the reaction 2 Ni(PF3)4(g) + 9/4 [AlH(CH3)2]2(g) → Ni2Al3(s) + 3/2 Al(CH3)3(g) + 8 PF3(g) + 9/2 CH4(g) by r2SCAN+rVV10//rev-vdW-DF2 (remark: this method missed its lab check, putting depositions too far uphill) → reaction energy without zero-point or thermal corrections 0.53 eV, Gibbs free energy change at 200 °C for gaseous reactants and products each at 1 bar -6.32 eV, Gibbs free energy change at 300 °C for gaseous reactants and products each at 1 bar -7.67 eV, Gibbs free energy change at 400 °C for gaseous reactants and products each at 1 bar -9.00 eV
rhodium growth reaction Rh(CH2CHCH2)3(gas) + 3/4 (CH3)3CNH2(gas) → Rh(solid) + 45/16 CH3C(CH2)CH3(gas) + 3/4 HCN(gas) by RPBE//rev-vdW-DF2 (remark: this method missed its lab check, putting depositions too far uphill) → reaction energy without zero-point or thermal corrections -1.25 eV, Gibbs free energy change at 200 °C for gaseous reactants and products each at 1 bar -2.93 eV, Gibbs free energy change at 300 °C for gaseous reactants and products each at 1 bar -3.25 eV, Gibbs free energy change at 400 °C for gaseous reactants and products each at 1 bar -3.57 eV
reaction Pt(CH2CHCH2)2(g) → Pt(s) + 2 CH2CCH2(g) + H2(g) by rev-vdW-DF2 (remark: this method missed its lab check, putting depositions too far uphill) → reaction energy without zero-point or thermal corrections 1.82 eV, Gibbs free energy change at 200 °C for gaseous reactants and products each at 1 bar 0.00 eV, Gibbs free energy change at 300 °C for gaseous reactants and products each at 1 bar -0.31 eV, Gibbs free energy change at 400 °C for gaseous reactants and products each at 1 bar -0.62 eV
reaction WH2Cp2(g) + 20 O3(g) → W(s) + 10 CO2(g) + 6 H2(g) + 20 O2(g) by r2SCAN+rVV10//rev-vdW-DF2 (remark: this method missed its lab check, putting depositions too far uphill) → reaction energy without zero-point or thermal corrections -76.14 eV, Gibbs free energy change at 200 °C for gaseous reactants and products each at 1 bar -86.44 eV, Gibbs free energy change at 300 °C for gaseous reactants and products each at 1 bar -88.48 eV, Gibbs free energy change at 400 °C for gaseous reactants and products each at 1 bar -90.49 eV